hydrogenated a-SiC containing 42 atom % H (Si₄₀C₄₄H₆₀ supercell), one NO molecule, bottleneck site of one supercell, within a ring formed by 9 Si and 9 C atoms, centred 1.74 Å from the closest atom of the undistorted network, shortest contact O···H = 1.89 Å | r2SCAN+rVV10 (remark: not checked against measurements; the glass is a bond-switching model; the search can miss sites where the gas takes an electron or reacts; for the intact gas, which may also react with the glass; the gas is partly an ion, which semilocal DFT favours; the barrier is only a lower bound for its path; a lower path may be missing) | barrier to permeation (highest point of the easiest path through the glass, relative to the free gas) 1.26 eV | barrier to diffusion (highest point of the easiest path through the glass, relative to the lowest site) 1.53 eV | zero-point correction to the barrier to permeation 0.05 eV
amorphous Si₃₆N₂₂C₂₈H₅₄ (SiCN:H, [H] = 39 at.%), one H2 molecule, bottleneck of one cell, d(center–nearest atom) = 1.96 Å in the unperturbed host, guest–host d_min = 1.84 Å for H···H | PBE0-D3(BJ) on r2SCAN+rVV10 geometries (remark: not checked against measurements; the glass is a bond-switching model) | barrier to permeation (highest point of the easiest path through the glass, relative to the free gas) 0.07 eV | barrier to diffusion (highest point of the easiest path through the glass, relative to the lowest site) 0.22 eV
low-k organosilicate glass (SiCOH) with a 1:1 CH3:Si ratio (Si₂₂C₂₂O₃₃H₆₆ supercell), one triplet O2 molecule | r2SCAN on r2SCAN+rVV10 geometries (remark: not checked against measurements; the glass is a bond-switching model; the search can miss sites where the gas takes an electron or reacts; in some cells a lower path may be missing, or what the saddle joins is unconfirmed, or the barrier is only a lower bound for its path, or the top is approximate, as no saddle converged, or the gas only turns or shifts at the saddle, or one of the path's saddles is unconfirmed, so the barrier may be too low) | barrier to permeation (highest point of the easiest path through the glass, relative to the free gas, median over 5 cells) 0.27 eV | barrier to diffusion (highest point of the easiest path through the glass, relative to the lowest site, median over 5 cells) 0.32 eV
amorphous Al2SiO5, one triplet O2 molecule, at one cell's bottleneck, in a ring of 4 Al, 2 Si and 6 O atoms, centred 1.77 Å from the nearest atom of the undisturbed glass, closest contact O to O 2.41 Å | PBE0-D3(BJ) on r2SCAN+rVV10 geometries (remark: not checked against measurements; a learned potential made the glass; the search can miss sites where the gas takes an electron or reacts) | barrier to permeation (highest point of the easiest path through the glass, relative to the free gas) 1.85 eV | barrier to diffusion (highest point of the easiest path through the glass, relative to the lowest site) 1.59 eV
a-Si₄O₅N₂, one CH4 molecule, closest guest–host pair H···O at 1.89 Å, in one cell's bottleneck, bounded by a ring of 6 Si, 3 N and 3 O and centred 1.97 Å from the nearest atom of the glass without the guest | r2SCAN+rVV10 (remark: not checked against measurements; a learned potential made the glass) | barrier to permeation (highest point of the easiest path through the glass, relative to the free gas) 2.32 eV | barrier to diffusion (highest point of the easiest path through the glass, relative to the lowest site) 2.64 eV | zero-point correction to the barrier to permeation 0.17 eV
a-Nb₂O₅, one Ne atom, at one supercell's bottleneck, ringed by 6 Nb and 6 O atoms and centred 2.04 Å from the nearest atom of the empty host, with a closest Ne–O contact of 2.56 Å | r2SCAN on r2SCAN+rVV10 geometries (remark: not checked against measurements; a learned potential made the glass; bonds of the glass change) | barrier to permeation (highest point of the easiest path through the glass, relative to the free gas) 0.30 eV | barrier to diffusion (highest point of the easiest path through the glass, relative to the lowest site) 0.35 eV
low-k organosilicate glass (SiCOH) with a 1:3 CH3:Si ratio (Si₃₀C₁₀O₅₅H₃₀ supercell), one Ne atom, bottleneck site of one supercell, within a ring formed by 11 Si and 11 O atoms, centred 1.74 Å from the closest atom of the undistorted network, shortest contact Ne···H = 2.16 Å | r2SCAN on r2SCAN+rVV10 geometries (remark: not checked against measurements; the glass is a bond-switching model) | barrier to permeation (highest point of the easiest path through the glass, relative to the free gas) 0.36 eV | barrier to diffusion (highest point of the easiest path through the glass, relative to the lowest site) 0.41 eV
fluorosilicate glass (SiOF) with 7 atomic percent fluorine (model composition Si₃₆F₈O₆₈), one HF molecule, at the migration bottleneck of one glass model, centred 2.65 Å from the nearest atom before gas insertion, tightest contact 2.19 Å from guest H to host O | r2SCAN+rVV10 (remark: not checked against measurements; the glass is a bond-switching model; the gas only turns or shifts at the saddle) | barrier to permeation (highest point of the easiest path through the glass, relative to the free gas) -0.26 eV | barrier to diffusion (highest point of the easiest path through the glass, relative to the lowest site) 0.22 eV | zero-point correction to the barrier to permeation 0.04 eV
x = 1.5 composition of a-SiOₓ modeled by Si₄₄O₆₆, one H2O molecule, at one supercell's bottleneck, ringed by 7 Si and 5 O atoms and centred 2.29 Å from the nearest atom of the empty host, with a closest H–O contact of 1.67 Å | r2SCAN+rVV10 (remark: not checked against measurements; the glass is a bond-switching model) | barrier to permeation (highest point of the easiest path through the glass, relative to the free gas) 0.22 eV | barrier to diffusion (highest point of the easiest path through the glass, relative to the lowest site) 0.89 eV | zero-point correction to the barrier to permeation 0.11 eV
H-free amorphous silicon oxycarbide with 9 at.% C (Si₄₂C₁₀O₆₄ model), one Kr atom | PBE0-D3(BJ) on r2SCAN+rVV10 geometries (remark: not checked against measurements; the glass is a bond-switching model) | barrier to permeation (highest point of the easiest path through the glass, relative to the free gas, median over 5 cells) 1.30 eV | barrier to diffusion (highest point of the easiest path through the glass, relative to the lowest site, median over 5 cells) 1.65 eV
OSG network (SiCOH) of composition Si₃₂C₁₆O₄₈H₃₂ whose bridging units are 25% CH₂, one Ne atom, at the migration bottleneck of one glass model, centred 1.85 Å from the nearest atom before gas insertion, tightest contact 2.07 Å from guest Ne to host H | r2SCAN on r2SCAN+rVV10 geometries (remark: not checked against measurements; the glass is a bond-switching model) | barrier to permeation (highest point of the easiest path through the glass, relative to the free gas) 0.12 eV | barrier to diffusion (highest point of the easiest path through the glass, relative to the lowest site) 0.16 eV
low-density SiO₂ glass, one CO molecule, one supercell's bottleneck, ring window of 10 Si + 10 O atoms, centered 2.86 Å from the nearest atom of the guest-free host, minimum contact distance d(O–O) = 2.92 Å | r2SCAN on r2SCAN+rVV10 geometries (remark: not checked against measurements; the glass is a bond-switching model) | barrier to permeation (highest point of the easiest path through the glass, relative to the free gas) 0.02 eV | barrier to diffusion (highest point of the easiest path through the glass, relative to the lowest site) 0.13 eV
amorphous Si₂₈B₆P₄O₇₅ (BPSG, 3 B : 2 P : 14 Si), one triplet O2 molecule, at one cell's bottleneck, in a ring of 7 Si, 1 B, 3 P and 11 O atoms, centred 2.42 Å from the nearest atom of the undisturbed glass, closest contact O to O 2.57 Å | rev-vdW-DF2 on r2SCAN+rVV10 geometries (remark: not checked against measurements; the glass is a bond-switching model; the search can miss sites where the gas takes an electron or reacts) | barrier to permeation (highest point of the easiest path through the glass, relative to the free gas) 0.42 eV | barrier to diffusion (highest point of the easiest path through the glass, relative to the lowest site) 0.65 eV
hydrogenated a-C containing 36 atom % H (C₉₆H₅₄ supercell), one HCl molecule, bottleneck of one cell, d(center–nearest atom) = 1.69 Å in the unperturbed host, guest–host d_min = 2.07 Å for H···H | rev-vdW-DF2 on r2SCAN+rVV10 geometries (remark: not checked against measurements; the glass is a bond-switching model; for the intact gas, which may also react with the glass) | barrier to permeation (highest point of the easiest path through the glass, relative to the free gas) 1.88 eV | barrier to diffusion (highest point of the easiest path through the glass, relative to the lowest site) 2.48 eV
H₁₂Si₁₀₈ model of a-Si:H with 10% H, one CH4 molecule | PBE0-D3(BJ) on r2SCAN+rVV10 geometries (remark: not checked against measurements; a learned potential made the glass; in some cells a lower path may be missing, or what the saddle joins is unconfirmed, or the barrier is only a lower bound for its path, or one of the path's saddles is unconfirmed, so the barrier may be too low) | barrier to permeation (highest point of the easiest path through the glass, relative to the free gas, median over 5 cells) 4.68 eV | barrier to diffusion (highest point of the easiest path through the glass, relative to the lowest site, median over 5 cells) 5.04 eV
amorphous AlN, one Ne atom, at one cell's bottleneck, in a ring of 5 Al and 5 N atoms, centred 1.32 Å from the nearest atom of the undisturbed glass, closest contact Ne to N 2.22 Å | r2SCAN+rVV10 (remark: not checked against measurements; a learned potential made the glass; bonds of the glass change) | barrier to permeation (highest point of the easiest path through the glass, relative to the free gas) 3.70 eV | barrier to diffusion (highest point of the easiest path through the glass, relative to the lowest site) 2.67 eV | zero-point correction to the barrier to permeation 0.04 eV
Si₄₄N₆₂H₂₆ supercell representing amorphous SiN:H with 20 at% H, one Ne atom, bottleneck site of one supercell, within a ring formed by 9 Si and 9 N atoms, centred 1.67 Å from the closest atom of the undistorted network, shortest contact Ne···H = 2.04 Å | PBE0-D3(BJ) on r2SCAN+rVV10 geometries (remark: not checked against measurements; the glass is a bond-switching model) | barrier to permeation (highest point of the easiest path through the glass, relative to the free gas) 0.54 eV | barrier to diffusion (highest point of the easiest path through the glass, relative to the lowest site) 0.64 eV
P2O5-SiO2 glass with an atomic ratio Si:P of 8:1 (model composition Si₃₂P₄O₇₄), one He atom, closest guest–host pair He···O at 2.33 Å, in one cell's bottleneck, bounded by a ring of 9 Si, 1 P and 10 O and centred 2.14 Å from the nearest atom of the glass without the guest | r2SCAN on r2SCAN+rVV10 geometries (remark: not checked against measurements; the glass is a bond-switching model) | barrier to permeation (highest point of the easiest path through the glass, relative to the free gas) 0.24 eV | barrier to diffusion (highest point of the easiest path through the glass, relative to the lowest site) 0.24 eV
amorphous ZrO2, one N2 molecule, at one cell's bottleneck, centred 1.51 Å from the nearest atom of the undisturbed glass, closest contact N to O 2.03 Å | r2SCAN+rVV10 (remark: not checked against measurements; a learned potential made the glass; for the intact gas, which may also react with the glass; one of the path's saddles is unconfirmed, so the barrier may be too low; a lower path may be missing) | barrier to permeation (highest point of the easiest path through the glass, relative to the free gas) 4.98 eV | barrier to diffusion (highest point of the easiest path through the glass, relative to the lowest site) 3.40 eV | zero-point correction to the barrier to permeation 0.08 eV
SiOCN (amorphous, 11 at% H, model formula Si₄₀O₄₀N₁₈C₁₀H₁₄), one CO molecule, at one cell's bottleneck, in a ring of 9 Si, 3 C, 3 N and 3 O atoms, centred 2.23 Å from the nearest atom of the undisturbed glass, closest contact O to H 2.38 Å | PBE0-D3(BJ) on r2SCAN+rVV10 geometries (remark: not checked against measurements; the glass is a bond-switching model; for the intact gas, which may also react with the glass; the barrier is only a lower bound for its path) | barrier to permeation (highest point of the easiest path through the glass, relative to the free gas) 0.68 eV | barrier to diffusion (highest point of the easiest path through the glass, relative to the lowest site) 1.05 eV
SiBCN (amorphous, 8 at% H, model formula Si₂₈B₂₄N₅₄C₈H₁₀), one NH3 molecule | r2SCAN on r2SCAN+rVV10 geometries (remark: not checked against measurements; the glass is a bond-switching model; for the intact gas, which may also react with the glass; in some cells the gas only turns or shifts at the saddle, or the barrier is only a lower bound for its path, or a lower path may be missing, or counted from a lower form of the glass) | barrier to permeation (highest point of the easiest path through the glass, relative to the free gas, median over 5 cells) 0.87 eV | barrier to diffusion (highest point of the easiest path through the glass, relative to the lowest site, median over 5 cells) 2.63 eV
non-crystalline SiO₂ with 1 mol of OH per 6 mol of Si (simulation cell Si₃₆O₇₅H₆), one H2 molecule, diffusion bottleneck in a single cell, Si9O9 ring, centred 1.75 Å from the closest atom of the pristine glass, closest contact H···H at 2.06 Å | r2SCAN+rVV10 (remark: not checked against measurements; the glass is a bond-switching model) | barrier to permeation (highest point of the easiest path through the glass, relative to the free gas) 0.30 eV | barrier to diffusion (highest point of the easiest path through the glass, relative to the lowest site) 0.44 eV | zero-point correction to the barrier to permeation 0.13 eV
a-HfSiO₄, one He atom | r2SCAN on r2SCAN+rVV10 geometries (remark: not checked against measurements; a learned potential made the glass) | barrier to permeation (highest point of the easiest path through the glass, relative to the free gas, median over 5 cells) 0.53 eV | barrier to diffusion (highest point of the easiest path through the glass, relative to the lowest site, median over 5 cells) 0.51 eV
amorphous sp²-bonded BN, one HF molecule, at one cell's bottleneck, in a ring of 9 B and 9 N atoms, centred 2.15 Å from the nearest atom of the undisturbed glass, closest contact H to N 1.45 Å | rev-vdW-DF2 on r2SCAN+rVV10 geometries (remark: not checked against measurements; the glass is a bond-switching model; for the intact gas, which may also react with the glass) | barrier to permeation (highest point of the easiest path through the glass, relative to the free gas) 0.17 eV | barrier to diffusion (highest point of the easiest path through the glass, relative to the lowest site) 0.73 eV
hydrogenated amorphous silicon carbonitride (SiCN:H) with 21% H (modelled as Si46N32C26H28), one He atom | r2SCAN+rVV10 (remark: not checked against measurements; the glass is a bond-switching model) | barrier to permeation (highest point of the easiest path through the glass, relative to the free gas, median over 5 cells) 0.63 eV | barrier to permeation with zero-point energy (highest point of the easiest path through the glass, relative to the free gas, median over 5 cells) 0.69 eV | barrier to diffusion (highest point of the easiest path through the glass, relative to the lowest site, median over 5 cells) 0.65 eV | barrier to diffusion with zero-point energy (highest point of the easiest path through the glass, relative to the lowest site, median over 5 cells) 0.68 eV
a-TiO₂, one H2 molecule, at one supercell's bottleneck, ringed by 5 Ti and 5 O atoms and centred 1.64 Å from the nearest atom of the empty host, with a closest H–O contact of 1.85 Å | PBE0-D3(BJ) on r2SCAN+rVV10 geometries (remark: not checked against measurements; a learned potential made the glass; for the intact gas, which may also react with the glass; a lower path may be missing) | barrier to permeation (highest point of the easiest path through the glass, relative to the free gas) 1.57 eV | barrier to diffusion (highest point of the easiest path through the glass, relative to the lowest site) 1.59 eV
a-Al₂O₃, one Ar atom, at the bottleneck found in one amorphous cell, encircled by 6 Al and 6 O atoms, centered 0.88 Å from the closest unperturbed network atom, Ar and Al making the closest contact at 2.22 Å | r2SCAN+rVV10 (remark: not checked against measurements; a learned potential made the glass; bonds of the glass change; a lower path may be missing) | barrier to permeation (highest point of the easiest path through the glass, relative to the free gas) 5.41 eV | barrier to diffusion (highest point of the easiest path through the glass, relative to the lowest site) 4.73 eV | zero-point correction to the barrier to permeation 0.04 eV
methyl-terminated OSG (SiCOH) with Me/Si ≈ 0.67 (Si₂₇C₁₈O₄₅H₅₄ cell), one CH4 molecule, bottleneck of one cell, d(center–nearest atom) = 2.17 Å in the unperturbed host, guest–host d_min = 2.23 Å for H···H | r2SCAN on r2SCAN+rVV10 geometries (remark: not checked against measurements; the glass is a bond-switching model) | barrier to permeation (highest point of the easiest path through the glass, relative to the free gas) 0.37 eV | barrier to diffusion (highest point of the easiest path through the glass, relative to the lowest site) 0.41 eV